DFT results

crystal  symmetry  case  theory  result
Hf5Si3  P63/mcm, #193  300 K  DFT-r2SCAN  median speed (heat carriers along the worst direction) 1.9 km/s; median lifetime (heat carriers along the worst direction) 62 ps
NbS8P2  Cmce, #64  300 K  r2SCAN+rVV10  median speed (heat carriers along the best direction) 2.7 km/s; median lifetime (heat carriers along the best direction) 9.8 ps
RbDyZnTe3  Cmcm  at 300 K  r2SCAN+rVV10  median speed (heat carriers along the worst direction) 0.83 km/s; median lifetime (heat carriers along the worst direction) 16 ps
Al5Sb3Te3  Pmm2, #25  300 K  r2SCAN+rVV10  median speed (heat carriers along the worst direction) 1.2 km/s; median lifetime (heat carriers along the worst direction) 36 ps
PtNiO4  Cmmm, #65  300 K  r2SCAN+U  median speed (heat carriers along the best direction) 3.1 km/s; median lifetime (heat carriers along the best direction) 22 ps
AgNi(SO4)2  P-1  at 300 K  r2SCAN+U  median speed (heat carriers along the best direction) 1.6 km/s; median lifetime (heat carriers along the best direction) 2.0 ps
Ti2Ag  I4/mmm  at 600 K  DFT-r2SCAN  median speed (heat carriers along the best direction) 2.1 km/s; median lifetime (heat carriers along the best direction) 1.7 ps
copper molybdate-III  P-1, #2  600 K  DFT-r2SCAN  median speed (heat carriers along the worst direction) 1.5 km/s; median lifetime (heat carriers along the worst direction) 3.1 ps